{"formula": "C14 ZrOs2", "xc": "DFT (r2SCAN)", "formation energy [eV per atom]": -0.4}
{"formula": "SrSbSe3", "sg": "P212121", "xc": "hybrid DFT (HSE06)", "theoretical least direct gap [eV]": 1.02}
{"formula": "Ca4Ta6O19", "sg": "I23", "case": "interstitial Na", "xc": "r2SCAN, against HSE06's band edges", "defect's donor level, below the conduction-band bottom [eV]": 0.13, "defect's deepest level, from the nearer band edge [eV]": 0.13}
{"formula": "InSi6Te8", "sg": "R-3", "xc": "r2SCAN+rVV10", "density [g/cm³]": 4.84, "energy above competing phases [meV/atom]": 248, "cohesive energy [eV/atom]": 3.34, "states at Fermi level [per eV per atom]": 0.48}
{"formula": "Zr8Pd3In", "sg": "P4/mmm", "xc": "DFT (r2SCAN)", "magnetic moment [μB per atom]": 0.0}
{"formula": "CsBSe3(22-1) surface", "sg": "P21/c", "xc": "DFT (r2SCAN)", "surface energy [J/m²]": 0.2}
{"formula": "DyNi3As2(11-3) surface", "sg": "C2/m", "xc": "RPBE", "adsorption energy of OH by RPBE [eV]": -0.79, "adsorption energy of Cl by RPBE [eV]": -1.49, "adsorption energy of Cl less that of OH by RPBE [eV]": -0.697}
{"formula": "Sr16AgNi15O48", "sg": "P1", "xc": "r2SCAN+U", "bulk modulus [GPa]": 94}
{"formula": "Ho4SnSe3(100) surface", "sg": "I4/mmm", "xc": "DFT (r2SCAN)", "remark": "on (100), N next to Ho, H to Ho and Sn", "barrier to splitting adsorbed NH3 in r2SCAN [eV]": 1.23, "barrier to splitting gaseous NH3 in r2SCAN [eV]": 0.22, "energy of NH3's fragments side by side in r2SCAN [eV]": -0.34, "transition-state energy for splitting NH3 in r2SCAN [eV]": 0.216}
{"formula": "Nd5Ge3N(11-22) surface", "sg": "P63/mcm", "xc": "DFT (r2SCAN)", "surface energy [J/m²]": 1.0}
{"formula": "SrB2O4", "sg": "Pbcn", "xc": "hybrid DFT (HSE06)", "theoretical least direct gap [eV]": 6.94, "theoretical band gap with spin-orbit coupling [eV]": 6.84}
{"formula": "Rb2In3", "sg": "I4/mmm", "xc": "DFT (r2SCAN)", "density [g/cm³]": 4.49, "energy above competing phases [meV/atom]": -11, "cohesive energy [eV/atom]": 2.01}
{"formula": "scandium aluminate perovskite(121) surface", "sg": "Pnma", "xc": "DFT (r2SCAN)", "adsorption energy of NH3 on a metal or metalloid ion [eV]": -1.36}
{"formula": "HfSnO4", "sg": "P2/c", "xc": "hybrid DFT (HSE06)", "theoretical band gap [eV]": 5.2}
{"formula": "Bi2(SeO3)2(SeO4)", "sg": "C2/c", "case": "As-for-O substitution", "xc": "r2SCAN, against HSE06's band edges", "defect's donor level, below the conduction-band bottom [eV]": 2.04, "defect's acceptor level, above the valence-band top [eV]": 2.95, "defect's deepest level, from the nearer band edge [eV]": 2.43}
{"formula": "CdGa4Sb4S", "sg": "Cm", "xc": "HSE06+D3", "magnetic moment [μB per atom]": 0.0}
{"formula": "In2HfI6", "sg": "R-3", "xc": "G₀W₀@r2SCAN", "theoretical band gap by G0W0 [eV]": 3.15}
{"formula": "Tl2Ba3O6", "sg": "I4/mmm", "xc": "r2SCAN+rVV10", "bulk modulus [GPa]": 91}
{"formula": "CaCd11Zn4Se16", "sg": "I-42m", "xc": "r2SCAN+rVV10", "magnetic moment [μB per atom]": 0.0}
{"formula": "SrCu4F12", "sg": "C2/m", "xc": "r2SCAN+U", "magnetic moment [μB per atom]": 0.0}
{"formula": "K2MoF5", "sg": "Pnma", "xc": "r2SCAN+U", "volume [Å³ per atom]": 17}
{"formula": "Ti11ReB24", "sg": "R-3m", "xc": "DFT (r2SCAN)", "magnetic moment [μB per atom]": 0.0}
{"formula": "Ba24Bi15O60(AsO4)", "sg": "R3m", "xc": "DFT (r2SCAN)", "volume [Å³ per atom]": 18}
{"formula": "tetragonal chalcocite (cuprous sulfide)", "xc": "DFT (r2SCAN)", "formation energy [eV per atom]": -0.2, "expt.": "Cu2S (P21/c): formation enthalpy -19 kcal/mol, or -0.275 eV/atom (crystalline, from alpha sulfur)"}
{"formula": "ordered W0.75Mo0.25Se2", "sg": "P-6m2", "case": "Si-for-Se substitution", "xc": "the study of a defect (r2SCAN+rVV10, against HSE06's band edges)", "defect's formation energy in mid-gap, under the growth that favours it [eV]": 2.23}
{"formula": "potassium plumbite", "sg": "P-1", "xc": "DFT (r2SCAN)", "formation energy [eV per atom]": -1.4}
{"formula": "LiU3O8", "sg": "Amm2", "xc": "DFT (r2SCAN)", "theoretical band gap [eV]": 1.3}
{"formula": "PdP4F12", "sg": "I-43m", "xc": "r2SCAN+rVV10", "shear modulus [GPa]": 7, "Young's modulus [GPa]": 18}
{"formula": "NaSrHfSbO6", "sg": "F-43m", "xc": "hybrid DFT (HSE06)", "theoretical least direct gap [eV]": 5.50, "density [g/cm³]": 6.50, "energy above competing phases [meV/atom]": 15}
{"formula": "Lu3PbC2", "sg": "P63/mmc", "xc": "DFT (r2SCAN)", "formation energy [eV per atom]": -0.6}
{"formula": "In5As3S3", "sg": "Cm", "xc": "r2SCAN+rVV10", "bulk modulus [GPa]": 39}
{"formula": "Cs2(OH)Cl(11-2) surface", "sg": "P21/m", "xc": "r2SCAN+rVV10", "remark": "about 0.4 eV more on a face of like energy; the crystal distorts in a learned potential", "semilocal ionisation energy [eV]": 4.53, "semilocal electron affinity [eV]": -0.15}